Computed values

At the r2SCAN-L level, Sr4SbBiO (#107) shows a calculated min. direct gap of 1.363 eV.

According to r2SCAN, Ag4Pd4Ge (#139) has a volumetric mass density of 10.76 g/cm3, a mean distance to the closest neighbouring atom of 2.682 Å, a lattice parameter a of 8.198 Å, a c lattice constant of 4.269 Å and a Pd-site bond length averaged over the 12 nearest neighbours of 2.850 Å.

At the r2SCAN+D3(BJ) level, Ba4Hf3O10 (I4/mmm) shows a frequency of the lowest Γ-point optical mode (negative values denote imaginary frequencies) of 52.16 cm^-1, a relative permittivity ε_r (electronic contribution, averaged over directions) of 4.213, a mean long-wavelength refractive index of 2.053 and a n_e − n_o of 0.009.

At the r2SCAN level, AgBa2Br5 (C2/c) (remark: doubtful) shows a m_h* (harmonic average over directions) of 0.982 m₀.

At the PBEsol level, Ni5Cd (#123) shows a frequency of the lowest Γ-point optical mode (negative values denote imaginary frequencies) of 94.10 cm^-1.

At the PBEsol level, FeSi2 (Fm-3m) (remark: without LO-TO splitting) shows a maximum zone-center phonon frequency (no LO-TO splitting) of 329 cm^-1.

According to SCAN+rVV10, Sb2SnSe5 (#1) has an effective mass of electrons of 0.70 m₀.

According to PBEsol, Cu4Zn3Al (#139) has a bulk modulus K of 137 GPa.

At the HSE06 level, Ti2VAlN2 (#44) shows a calculated band gap of 0.0 eV.

According to PBEsol, zincblende aluminium phosphide ((111)-plane biaxial strain: +3%, cell clamped out of plane) has an E_strain of 23.05 meV/atom and an avg. in-plane stress (+ = tension) of 5.647 GPa.

According to r2SCAN+D3(BJ), MgBi2Te4 (#166) has a lattice parameter a of 4.344 Å, a c lattice constant of 41.67 Å, a volumetric mass density of 6.969 g/cm3, a mean distance to the closest neighbouring atom of 3.012 Å, a distance from bismuth to the closest atom in its first coordination shell of 3.038 Å and a longest Bi–neighbour distance in the first coordination sphere of 3.277 Å.

According to PBEsol, PtTeSe (#156) (remark: doubtful: it relaxed to a cell whose proportions differ from the given one's by over 8%) has a V/N of 22 Å³ per atom.

At the HSE06 level, ordered Mg0.5Cd0.25Hg0.25Se (#6) (+1% equibiaxial strain in (100)) shows a calculated band gap of 1.7 eV.

According to HSE06, BeCd4Te5 (#82) has a calculated band gap of 1.9 eV.

According to PBEsol, ordered Mg0.5Zn0.5O (#129) (uniaxial strain ε = +1.5% along [100]) (remark: without LO-TO splitting) has a maximum zone-center phonon frequency (no LO-TO splitting) of 570 cm^-1.

At the HSE06 level, Ca6HfSe8 (#225) shows a calculated band gap of 2.8 eV.

According to PET-MAD-S 1.6+D3(BJ) (machine-learned potential), KPbF3 (#59) has a maximum zone-centre vibrational frequency of the computational cell of 452.9 cm^-1.

At the r2SCAN level, InBSb2 (P-4m2) (-1% uniaxial strain along [100]) shows a calculated band gap of 0.0 eV.

According to PBEsol, RbMgSbI6 (#149) (remark: without LO-TO splitting) has a maximum zone-center phonon frequency (no LO-TO splitting) of 218 cm^-1.

At the r2SCAN+SOC level, Pb4Zn2Se5Te (P-3m1) shows a V/N of 26 Å³ per atom.

According to HSE06, Na2CdI4 (#121) has a frequency of the lowest Γ-point optical mode (negative values denote imaginary frequencies) of 19.92 cm^-1.

At the HISS level, In4Bi (#164) (remark: without LO-TO splitting) shows a maximum zone-center phonon frequency (no LO-TO splitting) of 109 cm^-1.

According to evGW0@r2SCAN, PSe2S3F (P1) has a calculated min. direct gap of 2.628 eV.

At the PBEsol level, Mn2CoPt9 (#164) (remark: not the ground state) shows a transverse sound velocity v_t of the polycrystalline aggregate of 2.375 km/s and a Debye temperature derived from elastic moduli of 325.5 K.

According to r2SCAN, strontium hafnate (#63) (constrained to the SrPtO3 lattice) (remark: without LO-TO splitting) has a maximum zone-center phonon frequency (no LO-TO splitting) of 832 cm^-1.

According to HSE06, RuNi3Al4 (#229) has a bulk modulus K of 187 GPa.

According to PBEsol+D3(BJ), MgCd2Cl6 (#12) has a m_h* (harmonic average over directions) of 1.749 m₀.

According to r2SCAN, SrN6 (Fddd) (at 7.5 GPa) has a V/N of 13 Å³ per atom.

At the PET-MAD-S 1.6 (machine-learned potential) level, BaCdGa3 (#119) (remark: without LO-TO splitting) shows a maximum zone-center phonon frequency (no LO-TO splitting) of 184 cm^-1.

At the PBEsol level, TaBiV2O10 (#38) shows a calculated min. direct gap of 1.078 eV.

According to PET-OMAD-S (machine-learned potential), Y2C electride (R-3m) (-0.8% biaxial strain in the (0001) plane) has an E_strain of 1.398 meV/atom and an avg. in-plane stress (+ = tension) of -1.258 GPa.

At the LDA level, 1T-vanadium ditelluride ((0001)-plane biaxial strain: -4.5%, cell clamped out of plane) shows a magnetization M of 0.0 μB per atom.